DFT results

When a surface O atom (bonded to H and Si, and to Zn of the adsorbate; 0.1 Å below the adsorbate-free surface's top heavy atom) beside the adsorbed product of the step Zn-O-H* + Hf(NMe2)4 → Zn-O-Hf(NMe2)3* + HNMe2 (earlier: ZnMe2 binds at O-H and loses Me as CH4, then H2O replaces the grafted group's Me with OH, releasing CH4) on α-cristobalite SiO2(101) surface with 4.9 single silanol groups per nm² (surface coverage 0.61 nm⁻²) is calculated with r2SCAN on r2SCAN+rVV10 geometries (remark: the product may have lower forms), the Bader charge of O (ground state) is -1.48 e and the Bader charge of O (with the core hole, counting its charge) is -1.04 e.
We ran HSE06 on r2SCAN geometries on an In atom (bonded to 6 O at 2.10 to 2.30 Å) in a-InGaZnO4 model prepared by cooling at 270 K/ps (pristine, quenched model 1) (remark: such values missed their lab check, which had only other elements; a learned potential made the glass) and found that its quadrupole coupling C_Q of ¹¹⁵In is 202 MHz.